First-principles data

Ga4SeS3 [P3m1, trigonal], (0001) in-plane biaxial strain of +1.5%
functional: PBE+D3(BJ)
unit-cell parameter a: 3.704 Å
cell parameter along the c axis: 15.45 Å
ρ: 4.109 g cm⁻³
nearest-neighbor distance averaged over all atoms: 2.401 Å
shortest S nearest-neighbour distance: 2.381 Å
longest S–X distance (X = first-shell neighbor): 2.384 Å

SnGe3S2Se2 [Pm, monoclinic]
functional: rev-vdW-DF2
unit-cell parameter a: 4.339 Å
b-axis lattice constant: 3.872 Å
cell parameter along the c axis: 11.03 Å
ρ: 5.005 g cm⁻³
nearest-neighbor distance averaged over all atoms: 2.509 Å
cell angle beta (conventional cell): 90.44 degrees